Computed values

DFT (PBEsol) gives Cs₂TeBr₃Cl₃ (space group Fmm2) a theoretical density of 4.038 g/cc, a mean distance to the closest neighbouring atom of 2.869 Å, a lattice parameter a of 10.60 Å, a lattice constant b of 10.72 Å, a cell length c of 10.71 Å and an average distance between each Cl atom and its closest neighbour of 2.547 Å.
r2SCAN meta-GGA gives PbBaS₂ (space group P2₁/c) (remark: doubtful) a hole effective mass (harmonic mean over directions) of 0.434 m_e.
PET-OMat-S (machine-learned potential) predicts that a neutral chromium vacancy in a sheet of GeCrTe₃ (30-atom cell, from the pure elements) has an energy of formation of 2.07 eV.
DFT-LDA gives ordered Sc₀.₇₅In₀.₁₂₅Ga₀.₁₂₅N (space group Immm) a bulk modulus B0 of 222 GPa.
HSE06@PBE predicts that the (11-20) surface of GaAlSb2 (space group R3m) (8.6 Å film) has an ionization potential of 4.94 eV.
PBE+D3 predicts that the (100) surface of theta-alumina (22.9 Å film) has an electron affinity (EA) of 2.47 eV. Experimentally, Al2O3 (phase not stated) has an electron affinity of 1 eV.
revPBE predicts that the (010) surface of LiNa₂N₃O₆ (space group Imm2) (5.1 Å film) (remark: doubtful: it includes the strain energy of another functional's geometry) has a surface formation energy of 0.18 J/m^2.
DFT (PBEsol) predicts that AlVLi₂O₄ (space group Pmmn) has a largest local magnetic moment (spin contribution) of 1.383 Bohr magnetons.
vdW-DF-cx gives the (110) surface of AgPS3 (space group C2/m) (5.7 Å film) a calculated band gap of 1.59 eV.
r2SCAN meta-GGA gives Sn₂Tl₃CsCl₁₂ (space group P4̄m2) an excess enthalpy over a mechanical mixture of Fm3̄m Tl₂SnCl₆ and Fm3̄m Cs₂SnCl₆ of 3.225 meV atom⁻¹.
HSE06@PBE predicts that the (001) surface of AgLiF₄ (space group P2₁/c) (8.1 Å film) has a calculated band gap of 3.26 eV.
DFT (PBE) gives a film with its surfaces parallel to the (0001) planes of germanium dioxide (about 10 Å thick) an ionization potential of 8.25 eV.
DFT (PBEsol) predicts that the (100) surface of FeLaSi (space group P4/nmm) (10.1 Å film) (remark: doubtful) has a mean density of states in a window of roughly ±0.2 eV centred on EF of 1.221 states/eV per atom.
MACE-MPA-0 (machine-learned potential) gives BiSbRuFeO₆ (space group R3) a bulk modulus B0 of 86 GPa.
DFT (PBE) gives Cr₂W₂P₃N (space group P3m1) (remark: doubtful) an excess enthalpy over a mechanical mixture of P3m1 WCrN₂ and P3m1 WCrP₂ of 152.5 meV atom⁻¹.
DFT-LDA predicts that Ta₃CrV₂C₆ (space group P6̄) has a mean density of states in a window of roughly ±0.4 eV centred on EF of 0.507 states/eV per atom and an excess enthalpy over a mechanical mixture of P6̄ VTaC₂ and P6̄ CrTaC₂ of -17.21 meV atom⁻¹.